With r²SCAN+D3(BJ), we obtain for pyrochlore indium germanate a hole effective mass (harmonic mean over directions) of 1.869 m_0. Calculations on Pb₃F₅Br in Cmc2₁, #36 (at 4.5 GPa) with r2SCAN meta-GGA yield a hole effective mass (harmonic mean over directions) of 3.464 m_0. With DFT (PBE), we obtain for olivine-type SnMg₂S₄ (+1.2% uniaxial strain along [010]) a hole effective mass (harmonic mean over directions) of 0.749 m_0, an E_strained − E_unstrained of 0.592 meV/atom and an axial stress under uniaxial loading (tensile positive) of 0.738 GPa. Calculations on Pb2TiSnO6 in I4mm with DFT (PBEsol) yield a hole effective mass (harmonic mean over directions) of 0.699 m_0.